r2SCAN on HSE06 geometries run on MgO (space group Fm-3m), Na on Mg's site next to Na on Mg's site, charge 0, spin 1, about D2h symmetry, nucleus: Mg with 6 O at 2.07 to 2.20 Å, 4.5 Å from the atom with the most spin, mean of 4 alike (remark: HSE06, which gave the structure, may spread the hole too far) finished: ²⁵Mg nuclear quadrupole coupling constant = 3.28 MHz, Voronoi spin population of the atom = 0.001 electrons
DD-PBE0 on HSE06 geometries run on theta-Al2O3 (space group C2/m), pair made of substitutional Mg on the Al site and substitutional Si on the Al site (Mg_{Al}–Si_{Al}), charge -1, spin 1/2, on the Al site with 4 O at a mean 1.77 Å and the Al site with 6 O at a mean 1.93 Å, about C1 symmetry, nucleus: Mg with 6 O at 2.00 to 2.13 Å, part of the defect, 3.36 Å from the atom with the most spin (remark: this charge is never the stable one) finished: ²⁵Mg nuclear quadrupole coupling constant = -4.97 MHz, Voronoi spin population of the atom = 0.000 electrons